{"compound": "ZrSiO4", "space_group": "I-4m2", "method": "SCAN0", "computed minimum direct band gap [eV]": 5.957}
{"compound": "Al3PSb2", "space_group": "P3m1", "method": "HSE06", "computed minimum direct band gap [eV]": 0.998}
{"compound": "Ba4O3 (barium oxide)", "space_group": "P-43m", "system": "+3.6% biaxial (111) strain at constant perpendicular cell length", "method": "HSE06", "computed minimum direct band gap [eV]": 0.620, "strain-induced change in total energy [meV per atom]": 19.30, "avg. in-plane stress (+ = tension) [GPa]": 2.524}
{"compound": "BaTiS3", "space_group": "Cmmm", "observed": "BaTiS3 (hexagonal, P63cm): band gap 0.3 eV (approximate value)", "method": "HSE06", "computed minimum direct band gap [eV]": 0.669}